triclinic NaTc$_{12}$Br$_{25}$ [No. 2]
functional: HSE06
theoretical direct band gap: 1.75 eV
bandgap calculated with spin–orbit coupling (SOC): 1.73 eV